First-principles data

| formula | symmetry | case | functional | surface formation energy [J m⁻²] |
|---|---|---|---|---|
| calcium titanium iridium germanide CaTiIr$_2$Ge | No. 119 | (100) surface plane, film thickness 8.1 Å | PET-OMAD-S (machine-learned potential) | 1.4 |